compound  symmetry  system  method  result
osbornite (TiN)  -  (001) facet, 4.2-Å-thick slab  DFT (PBE)  D(E) averaged from about 0.2 eV below to about 0.2 eV above E_F 0.576 states/eV per atom
In3AlPSb3  Amm2  -  DFT (r2SCAN)  volume per atom 31.2 Å³/atom
bcc W  -  (110) facet, 13.4-Å-thick slab  DFT (r2SCAN)  D(E) averaged from about 0.2 eV below to about 0.2 eV above E_F 0.546 states/eV per atom
Al₂Sc₃YN₆  P3m1  carbon at the nitrogen position (site 5 of 6), with 5.56% carbon  DFT (PBE)  a 3.162 Å; c lattice constant 15.37 Å; average distance from the dopant site to its 6 nearest neighbors 2.267 Å; volume change per atom 0.664 %